Calculated properties

r2SCAN predicts that the zinc indium hafnium oxide ZnIn₂HfO₆ (space group R3) has an energy of formation of -2.31 eV per atom.

r2SCAN predicts that the calcium lanthanum tantalum oxide Ca₂LaTaO₆ (space group C2/m) has an energy of formation of -3.38 eV per atom.

WC gives H2 Rb2 S1 (space group C2/c) an energy of formation of -0.63 eV per atom.

HSE06 predicts that yavapaiite-type BaGeP₂O₈ has an energy of formation of -2.46 eV per atom.